Simulation summary

DFT (PBE) gives scandium aluminate (space group R3c, No. 161) (+1% biaxial strain parallel to (0001)) an ε_zz (z normal to the (0001) plane) of -0.713 %.